Simulation summary

the reactant complex of the gas-phase reaction Si(CH3)3(N(CH3)2) + Si(OH)3(Si(OH)3) → Si(CH3)3(Si(OH)3) + Si(OH)3(N(CH3)2) (singlet; second reactant: a molecular model of an oxygen vacancy, which is an Si-Si bond; surface modeled: silica) was studied in ωB97X-D3(BJ), where its silicon–nitrogen distance for the bond that the reaction forms equals 3.68 Å and its Mayer bond index of the Si-N bond that the reaction creates equals 0.00.